We ran MACE-MPA-0 (machine-learned potential) on Al1 B1 Bi2 Ga4 N4 (No. 8) (remark: doubtful: it relaxed to a cell whose proportions differ from the given one's by over 8%) and found that its Γ-point frequency of the computational cell's topmost phonon branch is 1501 cm^-1.
When Ga1 Mn1 Zn11 (No. 8) is calculated with MACE-MPA-0 (machine-learned potential), the Γ-point frequency of the computational cell's topmost phonon branch is 213.7 cm^-1.
When ordered Hf0.75Zr1.25O (No. 44) is calculated with MACE-MPA-0 (machine-learned potential), the Γ-point frequency of the computational cell's topmost phonon branch is 453.1 cm^-1 and the energy of mixing ΔE_mix (reference states: Zr2O and Hf2O, both in space group P42/mnm) is -1.978 meV/atom.
We ran SevenNet-l3i5 (machine-learned potential) on Ba2 O9 Pb1 Zr3 (No. 5) and found that its Γ-point frequency of the computational cell's topmost phonon branch is 764.8 cm^-1 and its energy of mixing ΔE_mix (reference states: PbZrO3 and BaZrO3, both in space group Amm2) is 5.184 meV/atom.
When Br1 Cl5 K2 Ti1 (No. 107) is calculated with PET-OMat-S (machine-learned potential), the Γ-point frequency of the computational cell's topmost phonon branch is 322.0 cm^-1.
When Hg1 Pb2 Se5 Sn2 (No. 8) is calculated with MACE-MPA-0 (machine-learned potential), the Γ-point frequency of the computational cell's topmost phonon branch is 140.1 cm^-1.
When Ca4 Eu2 Pb5 Sn3 (No. 5) is calculated with MACE-MPA-0 (machine-learned potential), the Γ-point frequency of the computational cell's topmost phonon branch is 159.6 cm^-1 and the energy of mixing ΔE_mix (reference states: EuCa2Sn4 and EuCa2Pb4, both in space group Immm) is 1.004 meV/atom.
When Ca3 Mg3 Ni4 O12 (No. 65) is calculated with SevenNet-l3i5 (machine-learned potential), the Γ-point frequency of the computational cell's topmost phonon branch is 619.8 cm^-1.